Computed values

PBE predicts that an Oᵢ⁰ center in TaMoN₂ [Pmm2, #25] (32-atom supercell) has an electronic density of states near the Fermi level (within about 0.4 eV) of 0.394 states/eV per atom.
r2SCAN predicts that an Oᵢ⁰ center in orthorhombic RuB₂ (24-atom supercell) has an electronic density of states near the Fermi level (within about 0.4 eV) of 0.236 states/eV per atom.
r2SCAN gives AlB2-type VB₂ an electronic density of states near the Fermi level (within about 0.4 eV) of 0.371 states/eV per atom.
TPSS predicts that FePt₂Ni [Pmm2, #25] has an electronic density of states near the Fermi level (within about 0.4 eV) of 0.868 states/eV per atom, a near-EF spin polarization of -49.83 % and a maximum spin magnetic moment on a single atom of 3.010 μ_B.
rSCAN predicts that a Mg_Sb⁰ center in Mg₆GaSb [Pmm2, #25] (32-atom supercell) has an electronic density of states near the Fermi level (within about 0.4 eV) of 0.418 states/eV per atom.
PBE gives Al₄Sb₃N [P4̄3m, #215] (remark: doubtful) an electronic density of states near the Fermi level (within about 0.4 eV) of 0.317 states/eV per atom.
LDA predicts that a Mg_Pt⁰ center in Li₂Mg₄PtNi [R3̄m, #166] (32-atom supercell) has an electronic density of states near the Fermi level (within about 0.4 eV) of 0.407 states/eV per atom.
GFN1-xTB (tight binding) gives TiPtSe₄ [P3̄m1, #164] (remark: doubtful: it relaxed to a cell whose proportions differ from the given one's by over 8%) an electronic density of states near the Fermi level (within about 0.4 eV) of 0.925 states/eV per atom.
r2SCAN+SOC gives a neutral Na interstitial in NaSn2 [C2/m] (24-atom cell) an electronic density of states near the Fermi level (within about 0.4 eV) of 0.188 states/eV per atom.
PBEsol predicts that In substituting for Ge in Pt2GeSi [Pmc21] (1 in 8) has an electronic density of states near the Fermi level (within about 0.4 eV) of 0.241 states/eV per atom.
optB88-vdW predicts that 1T-TiS2 [P-3m1] (remark: doubtful) has an electronic density of states near the Fermi level (within about 0.4 eV) of 0.198 states/eV per atom.
PBEsol predicts that an Al_Co⁰ center in CoAgAl₂ [P4/mmm, #123] (-2.4% biaxial epitaxial strain on (001) (ordered-phase indexing), 32-atom simulation cell) has an electronic density of states near the Fermi level (within about 0.4 eV) of 0.382 states/eV per atom, a near-EF spin polarization of 0.40 % and a maximum spin magnetic moment on a single atom of 0.336 μ_B.
r2SCAN+D3(BJ) gives Si substituting for As in SrCu4As2 [R-3m] (25% Si) an electronic density of states near the Fermi level (within about 0.4 eV) of 0.241 states/eV per atom.
r2SCAN gives a Sb_Sn center (9-fold site) in NaSn₅ [P4̄2₁m, #113] (site fraction 1/20) an electronic density of states near the Fermi level (within about 0.4 eV) of 0.219 states/eV per atom.
PBEsol gives a Zr_Nb center in Hf₃Nb₂Al₃ [P6₃/mcm, #193] (site fraction 1/8) an electronic density of states near the Fermi level (within about 0.4 eV) of 0.754 states/eV per atom.
PBEsol predicts that Hf₂TiSe₄Te₂ [P3m1, #156] (remark: doubtful) has an electronic density of states near the Fermi level (within about 0.4 eV) of 0.244 states/eV per atom.